When monoclinic TlCr2HfO8 (P2/c, no. 13) is calculated with r2SCAN+U, the nearest neighbours (Cr–O) is 1.60 Å, the nearest neighbours (Hf–O) is 2.05 Å and the nearest neighbours (Tl–O) is 2.87 Å.
When rhombohedral Mg2NbVO6 (R3, no. 146) is calculated with r2SCAN+U shifted to the HSE06 gap, the onset of direct absorption at 1 per μm is 2.97 eV, the calculated onset above band gap is 0.13 eV, the onset of direct absorption at 10 per μm is 3.69 eV, the direct absorption at 589 nm is 0.00 per μm and the efficiency of an ideal solar cell 0.5 μm thick by direct absorption is 4.1 %.
When Pt3RhSe8 (R-3m) is calculated with r2SCAN+rVV10, the colour CIELAB (L*) is 73, the colour CIELAB (a*) is -2, the colour CIELAB (b*) is -3 and the colour CIELAB (C*) is 3.
When cubic Ca3Pb (Pm-3m, no. 221) is calculated with r2SCAN meta-GGA, the states at the Fermi level is 0.074 per eV per atom.